Q: What does r2SCAN give for BaAgZn₂ (Cmcm)?
A: The average QTAIM charge of Ba is 1.19 e, the average QTAIM charge of Ag is -0.69 e and the average QTAIM charge of Zn is -0.25 e.

Q: What does r2SCAN give for Ca₈AgIn₂ (C2/m)?
A: The 400–700 nm absorption cross section per volume of a sphere in water in the small-particle limit is 36 μm²/μm³ and the 700–1350 nm absorption cross section per volume of a sphere in water in the small-particle limit is 6.3 μm²/μm³.